Simulation summary

According to PBEsol+DMFT at 600 K with a fixed double counting, Ni2ZrSb in P6_3/mmc has a magnetic-ion contribution to the states at the poorer edge of the DMFT gap (0 if there is no gap or a wide band sets it) of 0.0 %.

At the PBEsol+DMFT at 600 K with a fixed double counting level, CsNi2Se2 in I4/mmm (double counting: fixed, kelvin: 600) shows a magnetic-ion contribution to the states at the poorer edge of the DMFT gap (0 if there is no gap or a wide band sets it) of 0.0 %.

At the PBEsol+DMFT at 600 K level, CrC2O4 in C2/m (double counting: following, kelvin: 600) shows a magnetic-ion contribution to the states at the poorer edge of the DMFT gap (0 if there is no gap or a wide band sets it) of 3 % and a mean long-time local moment on chromium in dynamical mean-field theory of 3.9 Bohr magnetons.

At the PBEsol+DMFT at 600 K with no U on the anions level, Cu2MgO4 in Fd-3m (double counting: following, kelvin: 600) shows a magnetic-ion contribution to the states at the poorer edge of the DMFT gap (0 if there is no gap or a wide band sets it) of 0.0 %.